Simulation summary

With DFT-PBE, we obtain for SrSnO3 (Imma) (+0.75% (001) biaxial strain) an E_strained − E_unstrained of 1.112 meV atom⁻¹ and a mean in-plane normal stress in the tension-positive convention of 1.871 GPa.
Calculations on Ti2CN (R-3m) (uniaxial ε_[1-100] = +2.4%, ε_⊥ = 0) with GFN1-xTB (tight binding) yield an E_strained − E_unstrained of 7.317 meV atom⁻¹ and an axial stress under uniaxial loading (tensile positive) of 9.284 GPa.
Calculations on ordered SnS0.5Se0.5 (Pmm2) (uniaxial [010] strain of -1.5%) with DFT-PBEsol yield an E_strained − E_unstrained of 2.708 meV atom⁻¹ and an axial stress under uniaxial loading (tensile positive) of -2.314 GPa.
With DFT-PBEsol, we obtain for ordered CdMnSe0.5Te1.5 (Cm) ((001) in-plane biaxial strain of +4.5%, no out-of-plane cell relaxation) (remark: doubtful) an E_strained − E_unstrained of 34.26 meV atom⁻¹.
With DFT-PBE, we obtain for orthorhombic LaTaO4 (-2.4% (001) biaxial strain) an E_strained − E_unstrained of 11.03 meV atom⁻¹ and a mean in-plane normal stress in the tension-positive convention of -4.917 GPa.
With LDA+SOC, we obtain for HfZrS2Se2 (P3m1) (+1.2% biaxial strain in the (0001) plane) an E_strained − E_unstrained of 3.125 meV atom⁻¹ and a mean in-plane normal stress in the tension-positive convention of 1.829 GPa.
With DFT (LDA), we obtain for ordered NaAgSe0.5Te0.25S0.25 (I4mm) (uniaxial [100] strain of +0.8%) an E_strained − E_unstrained of 0.131 meV atom⁻¹ and an axial stress under uniaxial loading (tensile positive) of 0.329 GPa.
With DFT-PBE, we obtain for ZrGeSi4N8 (Pm) (+3% uniaxial strain along [001], other dimensions held) an E_strained − E_unstrained of 9.679 meV atom⁻¹ and an axial stress under uniaxial loading (tensile positive) of 8.584 GPa.
Calculations on NiCu2Al (P2/m) (+0.5% (001) biaxial strain) with PET-OMat-S (machine-learned potential) yield an E_strained − E_unstrained of 0.553 meV atom⁻¹ and a mean in-plane normal stress in the tension-positive convention of 1.450 GPa.
With GFN1-xTB (tight binding), we obtain for ZrTi5N6 (C2/m) (+2.4% uniaxial strain along [010], other dimensions held) an E_strained − E_unstrained of 7.440 meV atom⁻¹ and an axial stress under uniaxial loading (tensile positive) of 8.390 GPa.
Calculations on ScInSi2O7 (C2) (+2% biaxial strain in the (001) plane, other dimensions held) with DFT-PBEsol yield an E_strained − E_unstrained of 9.628 meV atom⁻¹ and a mean in-plane normal stress in the tension-positive convention of 6.697 GPa.
With PET-MAD-S 1.6 (machine-learned potential), we obtain for NaInS2 (R-3m) (+3% (0001) biaxial strain) an E_strained − E_unstrained of 14.66 meV atom⁻¹ and a mean in-plane normal stress in the tension-positive convention of 3.587 GPa.
Calculations on HfMoN2 (P-3m1) (+1.6% biaxial strain in the (10-10) plane) with DFT-r2SCAN yield an E_strained − E_unstrained of 11.33 meV atom⁻¹ and a mean in-plane normal stress in the tension-positive convention of 10.15 GPa.
Calculations on ordered Ta0.2Nb0.8C (R-3m) (applied [11-20]–[0001] shear of +0.75%) with PET-OMat-S (machine-learned potential) yield an E_strained − E_unstrained of 0.394 meV atom⁻¹ and a shear component of the stress tensor of 1.446 GPa.
With GFN1-xTB (tight binding), we obtain for ordered Ge0.8125Si0.1875 (Cm) (uniaxial [010] strain of -0.5%) an E_strained − E_unstrained of 0.190 meV atom⁻¹ and an axial stress under uniaxial loading (tensile positive) of -0.497 GPa.
Calculations on MoP2 (C2/m) (uniaxial [010] strain of -2%) with MACE-MPA-0 (machine-learned potential) yield an E_strained − E_unstrained of 4.312 meV atom⁻¹ and an axial stress under uniaxial loading (tensile positive) of -4.633 GPa.
Calculations on β-GaS (P63/mmc) (-1.5% biaxial strain in the (0001) plane) with MACE-MPA-0+D3(BJ) (machine-learned potential) yield an E_strained − E_unstrained of 4.793 meV atom⁻¹ and a mean in-plane normal stress in the tension-positive convention of -2.428 GPa.
Calculations on Ta3VO10 (Amm2) (+1.6% biaxial strain in the (001) plane, other dimensions held) with PET-OMAD-S (machine-learned potential) yield an E_strained − E_unstrained of 5.228 meV atom⁻¹ and a mean in-plane normal stress in the tension-positive convention of 3.132 GPa.
Calculations on HfTi3O8 (C222) (-3% biaxial strain in the (100) plane) with DFT-PBEsol yield an E_strained − E_unstrained of 14.81 meV atom⁻¹ and a mean in-plane normal stress in the tension-positive convention of -6.377 GPa.
Calculations on Pb2ZrSnO6 (Pmm2) (-1% (001) biaxial strain) with PET-OMAD-S (machine-learned potential) yield an E_strained − E_unstrained of 2.076 meV atom⁻¹ and a mean in-plane normal stress in the tension-positive convention of -2.352 GPa.
Calculations on Ba2HfPbO6 (P4/mmm) (uniaxial [001] strain of -2.4%) with DFT-PBE yield an E_strained − E_unstrained of 6.524 meV atom⁻¹ and an axial stress under uniaxial loading (tensile positive) of -5.765 GPa.
Calculations on ordered Ge0.1Si0.9 (R3m) (uniaxial [0001] strain of -1.6%) with DFT-PBEsol yield an E_strained − E_unstrained of 2.791 meV atom⁻¹ and an axial stress under uniaxial loading (tensile positive) of -2.768 GPa.
Calculations on Ti2CdPb (Pmmm) (-0.75% biaxial strain in the (001) plane) with PET-OMAD-S (machine-learned potential) yield an E_strained − E_unstrained of 1.119 meV atom⁻¹ and a mean in-plane normal stress in the tension-positive convention of -1.248 GPa.
Calculations on δ-AuSn (P63/mmc) (uniaxial [11-20] strain of -2%) with LAK (remark: doubtful) yield an E_strained − E_unstrained of 0.836 meV atom⁻¹.
Calculations on Cd3Zn3STe5 (Cm) (-1% biaxial strain in the (001) plane) with Stillinger-Weber (force field) yield an E_strained − E_unstrained of 1.707 meV atom⁻¹ and a mean in-plane normal stress in the tension-positive convention of -0.938 GPa.
Calculations on RuCo2Si6 (P-3m1) (+1% (11-20) biaxial strain) with MACE-MPA-0 (machine-learned potential) yield an E_strained − E_unstrained of 1.703 meV atom⁻¹ and a mean in-plane normal stress in the tension-positive convention of 1.954 GPa.
Calculations on Ge3Si (R3m) (+2.4% biaxial strain in the (11-20) plane, other dimensions held) with DFT-PBEsol yield an E_strained − E_unstrained of 14.18 meV atom⁻¹ and a mean in-plane normal stress in the tension-positive convention of 4.031 GPa.
With PBE+D3, we obtain for wurtzite ZnS (P63mc) (+1.2% biaxial strain in the (0001) plane) an E_strained − E_unstrained of 2.213 meV atom⁻¹ and a mean in-plane normal stress in the tension-positive convention of 1.923 GPa.
With rev-vdW-DF2, we obtain for Na4H3F (Pm-3m) (uniaxial [110] strain of -1%) an E_strained − E_unstrained of 0.241 meV atom⁻¹ and an axial stress under uniaxial loading (tensile positive) of -0.567 GPa.
Calculations on C2Si (P3m1) (-1.2% (0001) biaxial strain) with DFT-PBE yield an E_strained − E_unstrained of 5.062 meV atom⁻¹ and a mean in-plane normal stress in the tension-positive convention of -7.564 GPa.
Calculations on vacancy-ordered double perovskite Cs2TeCl6 (Fm-3m) (-2.4% uniaxial strain along [110], other dimensions held) with PET-MAD-S 1.6 (machine-learned potential) yield an E_strained − E_unstrained of 1.432 meV atom⁻¹ and an axial stress under uniaxial loading (tensile positive) of -0.605 GPa.
Calculations on In3GaSe3S (P3m1) (+1.6% biaxial strain in the (0001) plane) with PET-OMAD-S+D3(BJ) (machine-learned potential) yield an E_strained − E_unstrained of 3.570 meV atom⁻¹ and a mean in-plane normal stress in the tension-positive convention of 1.365 GPa.